First-principles data

| Crystal | Symmetry | Functional | Remark | Mixing energy relative to LiCl and NaCl in the Fm$\bar{3}$m structure [meV/atom] |
|---|---|---|---|---|
| NaLiCl2 | P4/mmm | rSCAN | doubtful: it includes the strain energy of another functional's geometry | 35.87 |
| ordered Na$_{0.25}$Li$_{0.75}$Cl | Pm$\bar{3}$m, No. 221 | DFT (PBE) | - | 32.54 |
| ordered Na$_{0.75}$Li$_{0.25}$Cl | Pm$\bar{3}$m, No. 221 | DFT (PBE) | doubtful: the cell and its end members may not have kept one structure | 25.45 |